DFT results

According to r2SCAN, an O atom (of a hydroxyl; neighbours Zn at 1.97 Å (which has 5 O), In at 2.14 Å (6 O); H at 0.978 Å; 0.98 Å from the defect) at interstitial H (charge -1; as a hydroxyl; nearest metals Zn at 2.5 Å, In at 2.7 Å, In at 2.9 Å, Zn at 3.0 Å and In at 3.4 Å) in low-density amorphous structure of InGaZnO₄ at 5.24 grams per cubic centimetre (remark: such values missed their lab check; a learned potential made the glass; the structure isn't a minimum in HSE06; it may ionize in a larger cell; metals trap two of the electrons, and in HSE06 such forms are almost never as stable as charge +1; the sign means little, as η is near 1) has a C_Q (e²qQ/h) of ¹⁷O of 5.50 MHz and a η_Q of 0.93. According to LAK on r²SCAN geometries, an O atom (bonded to 1 In, 1 Ga and 1 Zn; 3.91 Å from the defect) at an O vacancy holding two H (charge 0; as two H on metals; the missing O was bonded to 1 In, 1 Ga and 2 Zn; nearest metals Zn at 1.7 Å, Ga at 1.9 Å, Zn at 2.3 Å, In at 2.4 Å and Zn at 3.5 Å) in amorphous multicomponent oxide with In, Ga and Zn cations in a mole ratio of 1:3:2 (remark: such values missed their lab check; a learned potential made the glass) has a C_Q (e²qQ/h) of ¹⁷O of 4.85 MHz. At the LAK on r²SCAN geometries level, an O atom (bonded to 3 Ga; 3.37 Å from the defect) at interstitial H (charge +1; as a hydroxyl; nearest metals Ga at 2.5 Å, Ga at 2.5 Å, Zn at 2.5 Å, Zn at 2.5 Å and Ga at 2.6 Å) in amorphous Ga-Zn oxide (Ga:Zn = 5:1) (remark: such values missed their lab check; a learned potential made the glass; includes a lasting rearrangement of the glass) shows a C_Q (e²qQ/h) of ¹⁷O of 3.03 MHz. At the r2SCAN level, an O atom (bonded to 3 Ga; 2.50 Å from the defect) (the higher in coupling of 2 such) at interstitial H (charge -1; as H on metal; nearest metals Ga at 1.5 Å, Ga at 1.9 Å, Ga at 2.9 Å, Ga at 3.2 Å and Ga at 3.3 Å) in amorphous form of Ga₂O₃ (remark: such values missed their lab check; a learned potential made the glass; usually not the lowest form at this charge) shows a C_Q (e²qQ/h) of ¹⁷O of 6.32 MHz and a η_Q of 0.16. According to LAK on r²SCAN geometries, an O atom (bonded to 3 In; to 4 In without the defect; 2.91 Å from the defect) at interstitial H (charge -1; as a hydroxyl; nearest metals Ga at 2.3 Å, Zn at 2.5 Å, Ga at 2.6 Å, In at 2.8 Å and In at 2.8 Å) in amorphous In-Ga-Zn oxide (In:Ga:Zn = 3:2:1) (remark: such values missed their lab check; a learned potential made the glass; metals trap two of the electrons, and in HSE06 such forms are almost never as stable as charge +1; includes a lasting rearrangement of the glass) has a C_Q (e²qQ/h) of ¹⁷O of 4.84 MHz. At the HSE06 on r²SCAN geometries level, an O atom (bonded to 3 Ga at 1.80 to 1.98 Å) in amorphous In-Ga mixed oxide with a molar In-to-Ga ratio of 1:5 (defect-free quenched configuration #2) (remark: such values missed their lab check; a learned potential made the glass) shows a C_Q (e²qQ/h) of ¹⁷O of 4.80 MHz. According to HSE06 on r²SCAN geometries, an O atom (bonded to 1 In and 3 Zn; 3.28 Å from the defect) (the higher in coupling of 2 such) at an O vacancy holding one H (charge -1; as H on metal; the missing O was bonded to 4 Zn; nearest metals Zn at 1.3 Å, Zn at 1.7 Å, Zn at 1.7 Å, Zn at 2.8 Å and In at 3.3 Å) in amorphous In-Zn mixed oxide with a molar In-to-Zn ratio of 1:3 (remark: such values missed their lab check; a learned potential made the glass; it may ionize in a larger cell; metals trap two of the electrons, and in HSE06 such forms are almost never as stable as charge +1; includes a lasting rearrangement of the glass) has a C_Q (e²qQ/h) of ¹⁷O of -2.67 MHz. At the HSE06 on r²SCAN geometries level, an O atom (bonded to 1 In and 2 Ga; 2.88 Å from the defect) at an O vacancy (charge +2; the missing O was bonded to 2 In and 2 Ga; nearest metals In at 2.2 Å, Ga at 2.4 Å, In at 2.5 Å, Ga at 2.6 Å and Ga at 3.4 Å) in amorphous In-Ga mixed oxide with a molar In-to-Ga ratio of 3:1 (remark: such values missed their lab check; a learned potential made the glass; includes a lasting rearrangement of the glass) shows a C_Q (e²qQ/h) of ¹⁷O of 5.18 MHz.